RhAl (Pm-3m), Sb_Rh center, chemical potentials bounded by the elemental phases or spontaneous vacancy formation, competing compounds not considered
functional: RPBE on r²SCAN geometries
remark: not checked against measurements; may not be converged with the cell's size
Sb impurity formation energy in the Rh-rich limit, referenced to bulk Sb: 4.88 eV
Sb impurity formation energy in the Al-rich limit, referenced to bulk Sb: 3.29 eV

reaction Ir(acac)(CO)* → Ir(CO)* + acac* on Si-terminated IrSi(011) (axes b < a < c), acac: acetylacetonate
functional: rev-vdW-DF2
remark: DFT didn't follow the whole path
transition-state Ir–C bond length for the bond being broken: 3.04 Å
modulus of the imaginary harmonic frequency of the transition structure on a rigid slab: 25 cm⁻¹
change in forward activation energy on including zero-point energy: -0.04 eV